Simulation summary

| formula | case | method | shortest C–Mo bond length between adsorbate and surface [Å] | shortest O–Mo bond length between adsorbate and surface [Å] | d_C–H of the adsorbed species [Å] | d_C–O of the adsorbed species [Å] |
|---|---|---|---|---|---|---|
| HCO on N(CH3)2/Mo(321) at a precoverage of 3.6 N(CH3)2/nm² | 1.11 nm² cell | rev-vdW-DF2 | 2.11 | 2.09 | 1.11 | 1.43 |